Simulation summary

We ran r2SCAN on ScRhAl5 in P4/mmm, no. 123 and found that its modulus of rigidity is 72.8 GPa, its elastic modulus (E) is 179 GPa, its Poisson's ratio σ is 0.23, its D_calc is 3.98 g/cm^3, its bulk modulus is 110 GPa and its universal anisotropy factor A_U is 0.16. We ran r2SCAN on Zr6C2NS3 in C2/m, no. 12 and found that its calculated band-gap energy is 0.00 eV. When Na2Ni2FeO6 in C2/m, no. 12 is calculated with HSE06, the calculated band-gap energy is 2.26 eV. When CdIrF6 in R-3, no. 148 is calculated with r2SCAN, the average Bader volume per Cd atom is 14.4 Å³, the average Bader volume per Ir atom is 12.1 Å³ and the average Bader volume per F atom is 14.2 Å³. When CaGa5 in Immm is calculated with r2SCAN, the bare Drude plasma energy is 6.33 eV, the lowest of the three principal unscreened plasma energies is 5.21 eV, the position of the lowest plasmon resonance is 13.24 eV, the quasi-static Q_LSPR (−ε_1/ε_2) at 633 nm is 0.71, the solar absorptance α_s (opaque) is 26 % and the luminous transmittance of a 10 nm thick film is 12 %. When niter (KNO3) is calculated with r2SCAN, the size of the N NMR quadrupolar coupling C_Q is 0.0082 MHz and the N NQR frequency ν_NQR (highest line) is 0.0081 MHz. We ran r2SCAN on YbTaH7 in P21/m and found that its average partial charge on ytterbium by Bader partitioning is 1.65 e, its average partial charge on tantalum by Bader partitioning is 1.99 e and its average partial charge on hydrogen by Bader partitioning is -0.52 e. When CaIn2P2 in R-3m, no. 166 is calculated with r2SCAN+rVV10 shifted to the HSE06 gap, the calculated optical absorption onset relative to E_g is 0.38 eV, the energy at which direct absorption first reaches 10 per micrometre is 2.55 eV, the direct absorption coefficient at 589 nm is 3.3 per μm and the ideal PCE at 0.5 μm absorber thickness (direct transitions only) is 22.4 %.